{"formula": "rhombohedral rhenium ditelluride", "sg": "R3m", "xc": "r2SCAN+rVV10", "D(EF) [states/eV per atom]": 0.695, "average vF [10⁵ m/s]": 2.927}
{"formula": "cubic Pd3Fe", "sg": "Pm-3m", "case": "keeping the Ni3Fe lattice", "xc": "PBEsol", "average DOS within approximately ±0.2 eV of the Fermi level [states/eV per atom]": 0.984, "average vF [10⁵ m/s]": 3.073, "spin polarisation near the Fermi level [%]": -51.87, "GH [GPa]": 203.2, "E_VRH [GPa]": 554.5, "elastic constant C11 [GPa]": 827.1}